First-principles data

compound & space group & theory & result \\
\hline
trigonal YOF & - & r²SCAN & shortest Y–O distance 2.26 angstrom; shortest Y–F distance 2.42 angstrom \\
monoclinic HfO$_{2}$ & P2$_{1}$/c, #14 & r²SCAN & shortest Hf–O distance 2.04 angstrom \\
Sc3ZrN4 & Cmmm & r²SCAN & shortest Zr–N distance 2.25 angstrom; shortest Sc–N distance 2.26 angstrom \\
tetragonal LaRuSi & P4/nmm, #129 & r²SCAN & shortest Ru–Si distance 2.42 angstrom; shortest La–Ru distance 3.10 angstrom \\
Ca3Pd4As4 & Immm & r²SCAN & shortest Pd–As distance 2.42 angstrom; shortest Ca–Pd distance 3.16 angstrom; shortest Ca–As distance 3.18 angstrom \\
rhombohedral BaSrZnAl & R3m, #160 & r²SCAN+rVV10 & shortest Zn–Al distance 2.61 angstrom; shortest Sr–Zn distance 3.35 angstrom; shortest Ba–Al distance 3.51 angstrom \\
Al3Ge & Pm-3m & r²SCAN & distance between nearest aluminum atoms 2.86 angstrom; shortest Al–Ge distance 2.86 angstrom \\
trigonal CuAuBi & P$\bar{3}$m1, #164 & r²SCAN+rVV10 & distance between nearest copper atoms 2.38 angstrom; shortest Cu–Au distance 2.68 angstrom; shortest Au–Bi distance 2.84 angstrom \\
monoclinic MnMoSe$_{4}$ & Cm, #8 & r²SCAN+rVV10 & shortest Mn–Se distance 2.46 angstrom; shortest Mo–Se distance 2.49 angstrom \\
tetragonal YTi$_{2}$Al$_{4}$ & I4/mmm, #139 & r²SCAN & distance between nearest aluminum atoms 2.67 angstrom; distance between nearest titanium atoms 2.74 angstrom; shortest Y–Al distance 2.96 angstrom \\
monoclinic Sr$_{2}$FePtO$_{6}$ & P2$_{1}$/c, #14 & r²SCAN+U & shortest Pt–O distance 1.98 angstrom; shortest Fe–O distance 1.99 angstrom; shortest Sr–O distance 2.54 angstrom \\
tetragonal WMo$_{5}$Al$_{2}$ & P$\bar{4}$m2, #115 & r²SCAN & distance between nearest molybdenum atoms 2.47 angstrom; shortest W–Mo distance 2.49 angstrom; shortest Mo–Al distance 2.76 angstrom \\